Computed values

r²SCAN run on tetragonal AuC2Rb [No. 123], sodium substituting for rubidium, 1 in 8 finished: substitution energy E_sub = 0.61 eV
MACE-MPA-0 (machine-learned potential) run on orthorhombic Br4Li2Mn [No. 65], zinc substituting for lithium, 1 in 8 finished: substitution energy E_sub = 2.60 eV